Calculated properties

When the gas-phase reaction Si(CH3)3(NHSi(CH3)3) + Si(NH2)(OSiH3)3 → Si(CH3)3(NH2) + Si(CH3)3(NHSi(OSiH3)3) (second reactant: a molecular model of an amino group on oxide; surface modeled: silicon oxynitride) is calculated with ωB97X-D3(BJ), the newly formed Si–N bond distance in product 1 is 1.73 Å, the BO_Mayer(Si–N) of the new bond in product 1 is 1.15, the Hirshfeld charge of Si in the first product is 0.41 e, the Si-N distance (new bond, second product) is 1.69 Å, the Mayer's bond order for the new silicon-nitrogen bond in the second-listed product is 1.25 and the Hirshfeld charge of the reaction-site Si atom in the second product is 0.58 e.
When the reactant complex of the gas-phase addition WOF4 + SiH3N(CH3)2 → W(N(CH3)2)(SiH3O)F4 (spin-zero state) is calculated with ωB97X-D3(BJ), the r_Si–N (bond cleaved in the reaction) is 1.81 Å, the Mayer bond order of the Si–N bond broken in the reaction is 0.86, the W–N separation for the bond created by the reaction is 2.27 Å, the W–N Mayer BO (bond made in the reaction) is 0.48, the Si–O separation for the bond created by the reaction is 2.72 Å and the Si–O Mayer BO (bond made in the reaction) is 0.07.
When the second transition state in the aqueous cleavage of the Si-N bond of Si(NH2)F2-NHSiH3 (a cluster model of silicon nitride) by two HF (3 further explicit waters, etchant at 1 mol/L, its parts already together, associative path; at this point: Si-F forms and H transfer) is calculated with B3LYP-D4/C-PCM, the Si–N(leaving group) distance is 1.731 Å, the magnitude of the imaginary frequency ν‡ is 124 cm⁻¹, the d(Si–F) of the forming bond is 2.446 Å and the ∠(incoming group···central atom–leaving group) is 86 degrees.
We ran B3LYP-D4/C-PCM on the third intermediate in the aqueous cleavage of the Si-N bond of Si(NHSiH3)(NH2)2-NHSiH3 (a cluster model of silicon nitride) by OH⁻ with N(CH3)4⁺ (3 further explicit waters, etchant at 1 mol/L, its parts already together, associative path; at this point: adduct) and found that its Si–N(leaving group) distance is 2.196 Å, its new-bond length d(Si–O) is 1.736 Å and its angle between the newly bound group and the leaving group at the reaction center is 176 degrees.
We ran B3LYP-D4/C-PCM on the first TS of aqueous water attack cleaving the Si-N bond of the silicon nitride model cluster SiF₃-N(SiH₃)₂ (6 further explicit waters, in pure water, associative path; at this point: Si-O forms) (remark: the vibrations don't confirm a saddle) and found that its Si–N(leaving group) distance is 1.686 Å, its magnitude of the imaginary frequency ν‡ is 14 cm⁻¹, its d(Si–O) of the forming bond is 2.550 Å and its ∠(incoming group···central atom–leaving group) is 84 degrees.
When the second intermediate in the aqueous cleavage of the Si-N bond of Si(OH)₃-N(CH₃)SiH₃ (a cluster model of SiCN) by water (helped by H₃PO₄) (3 further explicit waters, etchant at 1 mol/L, associative path; at this point: adduct) is calculated with B3LYP-D4/C-PCM, the Si–N(leaving group) distance is 2.009 Å.
When the first transition state in the aqueous cleavage of the Si-N bond of Si(OH)3-NHSi(OH)3 (a cluster model of silicon nitride) by H3PO4 with H3O⁺ (3 further explicit waters, etchant at 1 mol/L, its parts already together, associative path; at this point: Si-O forms) is calculated with B3LYP-D4/C-PCM, the Si–N(leaving group) distance is 1.840 Å, the magnitude of the imaginary frequency ν‡ is 59 cm⁻¹, the d(Si–O) of the forming bond is 2.766 Å and the ∠(incoming group···central atom–leaving group) is 169 degrees.
When the first reaction intermediate of Si-N bond breaking in the cluster Si(NH₂)F₂-NHSiH₃ (modelling silicon nitride) by aqueous H₃PO₄ and H₃O⁺ (3 further explicit waters, etchant at 1 mol/L, its parts already together, associative path; at this point: adduct) is calculated with B3LYP-D4/C-PCM, the Si–N(leaving group) distance is 1.701 Å, the new-bond length d(Si–O) is 1.753 Å and the angle between the newly bound group and the leaving group at the reaction center is 92 degrees.
We ran B3LYP-D4/C-PCM on the second intermediate in the aqueous cleavage of the Si-N bond of Si(NHSiH3)(OH)2-NHSiH3 (a cluster model of silicon nitride) by HO2⁻ (keeping its O-O bond) (3 further explicit waters, etchant at 1 mol/L, associative path; at this point: adduct) and found that its Si–N(leaving group) distance is 2.089 Å.
When the third intermediate along the aqueous NH₃ etching pathway of silicon nitride, modeled as Si-N bond cleavage in the Si(NH₂)₃-NH₂ cluster (3 further explicit waters, etchant at 1 mol/L, associative path; at this point: adduct) is calculated with B3LYP-D4/C-PCM, the Si–N(leaving group) distance is 2.169 Å.
When the second TS in the neutral hydrolysis of the Si-N linkage of the Si(NH₂)₃-NH₂ silicon nitride cluster in water (no further explicit waters, etchant at 1 mol/L, associative path; at this point: Si-N breaks) is calculated with B3LYP-D4/C-PCM, the Si–N(leaving group) distance is 2.688 Å and the magnitude of the imaginary frequency ν‡ is 94 cm⁻¹.
We ran B3LYP-D4/C-PCM on the third transition state in the aqueous cleavage of the Si-N bond of Si(OSi(OH)3)(OH)2-NHSiH3 (a cluster model of nitride with silica on it) by water (helped by NH3) (3 further explicit waters, etchant at 1 mol/L, associative path; at this point: Si-N breaks) and found that its Si–N(leaving group) distance is 2.382 Å and its magnitude of the imaginary frequency ν‡ is 161 cm⁻¹.